Calculated properties

crystal & system & method & remark & initial-state Zn 1s binding-energy shift (relative to its element's mean in the defect-free film) [eV] & initial-state Zn 1s binding-energy shift (relative to the same atom without the defect) [eV] \\
\hline
amorphous InGaZnO4 & Zn atom (bonded to 4 O; 3.08 Å from the defect) at interstitial H (charge +1; as a hydroxyl; nearest metals Ga at 2.3 Å, In at 2.6 Å, Ga at 2.6 Å, Zn at 2.7 Å and Ga at 2.9 Å) & r2SCAN & not checked against measurements; a learned potential made the glass; without the cell's charged background, about 0.2 eV higher per unit of positive charge; with the core hole its sign may differ & 0.12 & 0.03 \\